Formula, Space group, Method, Density of electronic states at ε_F [per eV per atom]
VPd5Au2, Pbam, DFT (r2SCAN), 0.52
Sc6Bi3Sb2Te, C2/m, r2SCAN+rVV10, 0.25
BaCrTe3, Pbcm, r2SCAN+rVV10, 0.19
TaVGaC, P-3m1, DFT (r2SCAN), 0.48
AuZr6N4, Cmcm, DFT (r2SCAN), 0.38
Zr2RhGa2, C2/m, DFT (r2SCAN), 0.56
Sc5SiTe5, C2/m, r2SCAN+rVV10, 0.27
Ba4Pt2Zn, Cm, DFT (r2SCAN), 0.64
CoTi4Se8, C2/m, DFT (r2SCAN), 0.35
ordered Mg0.875Zn0.125, I4/mmm, DFT (r2SCAN), 0.38
LaCo4Ge2, P42/mnm, DFT (r2SCAN), 0.61
MgXe2, P4/nmm, r2SCAN+rVV10, 0.19
Ba3Au4In4, Immm, DFT (r2SCAN), 0.63
Ni2Cu2Zn, C2/m, DFT (r2SCAN), 0.58
Zr2Ni14Si3, R-3m, DFT (r2SCAN), 0.72
ScRuRhAl, Pmmm, DFT (r2SCAN), 0.38
MgPt6Bi, P4/mmm, DFT (r2SCAN), 0.52
CoRh2Ir, Pmmm, DFT (r2SCAN), 1.15
HfTaW4, F-43m, DFT (r2SCAN), 0.41
LaRuGa, Pnma, DFT (r2SCAN), 0.65
PbCr3S5, C2/m, DFT (r2SCAN), 0.23
Ca2Cu5Au5, Pmmm, DFT (r2SCAN), 0.34
ordered Hf0.75Ti0.25Ru, Pmmm, DFT (r2SCAN), 0.20
Sr2MgPt7P3, I-4m2, DFT (r2SCAN), 0.39
W2MoMn5B2, P4/mbm, DFT (r2SCAN), 0.58
Y3PtCu3, Imm2, DFT (r2SCAN), 0.73
BaAlSn, Pnma, DFT (r2SCAN), 0.25
SrIr2Sb2, C2/m, DFT (r2SCAN), 0.34
La4Pt2Au, I41/amd, DFT (r2SCAN), 1.09
V3Rh3Ir2, Immm, DFT (r2SCAN), 0.80
MgCrB14, Imma, DFT (r2SCAN), 0.11
PrPd2Ge, Pnma, DFT (r2SCAN), 0.40